An aluminum substitutional on tin (Al_Sn) in cubic intermetallic Ti2NbSn (space group Fm-3m) (substitution level 1/8) was studied in r²SCAN+D3(BJ), where its density of electronic states g(E) within roughly 0.4 eV on either side of the Fermi level equals 0.735 states/eV per atom.
Within PBEsol, Ru substituting for Fe in TiFePt2 (space group P4/mmm) (1 in 8) is found to have a substitutional energy of 0.07 eV.
A (10-10)-oriented film of intermetallic CaZnPb (approximately 12 Å thick) was studied in PBEsol, where its density of electronic states g(E) within roughly 0.2 eV on either side of the Fermi level equals 0.436 states/eV per atom.
orthorhombic intermetallic Ag6ZnSn2 (space group Immm) was studied in PBEsol, where its density of electronic states g(E) within roughly 0.2 eV on either side of the Fermi level equals 0.318 states/eV per atom, its Hill shear modulus equals 18.02 GPa, its Hill-averaged Young's modulus equals 50.65 GPa, its polycrystalline Poisson's ratio ν (Hill average) equals 0.405, its longitudinal acoustic velocity (polycrystalline average) equals 3.473 km s⁻¹ and its vt (polycrystal) equals 1.386 km s⁻¹.